Calculated properties

We ran r2SCAN with HSE06 band edges on an epitaxial Sr0.25Ba0.75O/Si(001) gate stack, with 6 added O atoms (remark: doubtful; this method failed its lab check) and found that its photoemission threshold is 2.68 eV.